DFT results

Within r2SCAN with HSE06 band edges, interstitial Cl in MgAl2O4 spinel in Fd-3m (remark: a lower state may be missing; not converged with the cell's size; the host's gap may be too narrow; the guest may have taken a host atom's site) is found to have a transition level above valence band (+1/0) of 3.49 eV and a transition level below conduction band (+1/0) of 3.69 eV.

Within r2SCAN ΔSCF on HSE06 geometries, an O atom (bonded to 1 H at 1.03 Å and 2 Si at 1.72 to 1.74 Å; bonded to the added H; 3.4 Å into the amorphous SiO2 from the interface) at interstitial H (charge +1; 4.1 Å into the amorphous SiO2 from the interface) in a stack of amorphous SiO2 on an amorphous InGaZnO4 substrate (remark: atoms' shifts narrowly missed their lab check; one small model of the interface) is found to have a core-level O 1s binding-energy shift (relative to the same atom without the defect) of 3.15 eV.

Within RPBE on r2SCAN+rVV10 geometries, a shorted metal-ferroelectric-metal structure of Pca2_1 Hf0.5Zr0.5O2(001) with O-terminated IrO2(100) as top and bottom electrodes (8 cation planes thick, ordered alloy, rutile IrO2 strained to fit the film, abrupt single-domain model, polarization counted from cubic fluorite, with 1/2 O removed for each outermost cation at its top interface, polarized away from the top interface) (remark: not checked against measurements; the reference film became distorted at an interface; includes any change in the interface's reconstruction) is found to have an energy change from the stoichiometric interface (relative to O2 at 0 K, uncorrected) of 2.08 eV per O removed.

Sr substituting for Zn in zinc(II) oxide (neutral) was studied in DFT-PBEsol, where its on-site force constant of Sr (softest direction) equals 10.5 eV/Å², its on-site force constant of Sr (intermediate direction) equals 12.2 eV/Å² and its on-site force constant of Sr (stiffest direction) equals 12.2 eV/Å².

A Zn atom (bonded to 4 O; to 5 O without the defect; 3.90 Å from the defect) at an O vacancy (charge +2; the missing O was bonded to 2 In and 1 Zn; nearest metals In at 2.4 Å, In at 2.4 Å, Zn at 2.7 Å, Zn at 3.0 Å and Zn at 3.4 Å) in a-InZnO (In:Zn = 1:3) was studied in LAK on r2SCAN geometries (remark: such values missed their lab check; a learned potential made the glass), where its quadrupole coupling C_Q of ⁶⁷Zn equals -14.8 MHz.

Within HISS, an N dangling bond (backed by two Si) with added F near the interface of Si3N4 on the polar faces of GaN (1.8 Å into the amorphous Si3N4 from interface 2, the N face, (000-1), of GaN against Si3N4) (remark: one site in one model; a metastable level in HSE06; the glass itself may hold the carrier; a lower structure may be missing; the passivant doesn't stay bonded at the defect; the defect moves or rebonds away from this site; a nearby site is lower; a lower state of another sort isn't counted; the same calculation in HSE06 missed its lab check) is found to have a transition level above valence band of GaN (0/-1) of 0.71 eV.

The etch step PF3(g) → F (on 1 Si) + PF2 (on 1 Si), with the surface's Si-Si and Si-Si parted, and Si-Si formed (PF3 breaking its P-F bond) on Si(111)(2×2) surface reconstructed with adatoms and rest atoms, no adsorbates (1.54 nm² cell) was studied in r2SCAN+rVV10 (remark: not checked against measurements), where its adsorption energy before reaction (negative if bound) equals -0.35 eV, its reaction energy (from the separated reactants to the product) equals -1.82 eV and its energy of the same dissociation (from the separated reactants to its lowest product found, which may be bonded otherwise than in the equation) equals -2.08 eV.

Within DFT-HSE06, Cr on Al's site in wurtzite AlN in P63mc (charge -1, spin 2, about C3v symmetry, nucleus: N with 3 Al at 1.83 to 1.85 Å and 1 Cr at 2.07 Å, 2.07 Å from the atom with the most spin, mean of 3 alike) is found to have an isotropic ¹⁴N hyperfine coupling a of -0.48 MHz, an axial ¹⁴N hyperfine coupling b (A∥ = a + 2b) of -0.37 MHz, a quadrupole coupling eQVzz/h of ¹⁴N of 0.42 MHz, a field-gradient asymmetry η of 0.27, a net spin on the atom (in its Voronoi cell) of 0.053 electrons and a net s spin on the atom (in its PAW sphere) of -0.001 electrons.

One impact of a neutral 15 eV Ar atom on β-phase Si3N4(0001), clean and reconstructed (incident along the normal, aimed at a point 0.1 Å from the highest Si atom, on a line that passes 0.10 Å from Si 0.6 Å below the top and 1.66 Å from N at the top, slab at 0 K) was studied in r2SCAN molecular dynamics (remark: not checked against measurements; one trajectory, not a mean), where its number of the slab's bonds left broken equals 0.00.

Within PBE0-D3(BJ)/SMD//B3LYP-D4 with no outer waters, the aqueous conversion of [In(C2H3O2)3(H2O)3] (octahedral, singlet, ligand bound by 3 carboxyl O) to [In(C2H3O2)3(H2O)] (capped trigonal prismatic, singlet, ligand bound by 6 carboxyl O) (balanced by liquid water; ligand, in any protonation state: acetate) (remark: not checked against measurements) is found to have a standard Gibbs energy change at 25 °C of -2.1 kJ/mol.

Zr on Hf's site next to a vacancy of O in monoclinic HfO2 in P21/c (charge -2, on the O site with 4 Hf at 2.14 to 2.25 Å, atom: Zr with 6 O at 2.11 to 2.30 Å, part of the defect) was studied in PBEsol ΔSCF on r2SCAN geometries (remark: such values missed their lab check, which had only other elements; the ground state's spin is unsure; less sure, as charge may have moved towards the hole), where its core-level Zr 3d binding-energy shift (relative to Zr on Hf's site at charge 0) equals -2.73 eV.

the gas-phase protolysis SiF4 + H2O2 → SiF3OOH + HF was studied in ωB97X-D3(BJ), where its Si-F distance (reacting bond in the first reactant) equals 1.57 Å, its Si-F Mayer bond order (reacting bond in the first reactant) equals 1.20, its Hirshfeld charge on the Si in the first reactant equals 0.69 e, its H-O distance (reacting bond in the second reactant) equals 0.97 Å and its H-O Mayer bond order (reacting bond in the second reactant) equals 0.98.